Calculated properties

RuOF on Zn-precovered Ru(0001) (13.8 Zn/nm²) (slab area 1.02 × 10⁻¹⁴ cm² per cell) was studied in rev-vdW-DF2, where its net Bader charge of the adsorbate equals -1.28 e, its adsorbate-induced work function change equals 0.44 eV and its highest harmonic vibrational frequency of the adsorbate equals 497 cm-1.

MoO(OH)I2 on Mo(111) was studied in rev-vdW-DF2, where its net Bader charge of the adsorbate equals -1.75 e, its work function shift on adsorption at 1 adsorbate per 1.2 nm² equals -0.12 eV and its highest harmonic vibrational frequency of the adsorbate equals 3599 cm-1.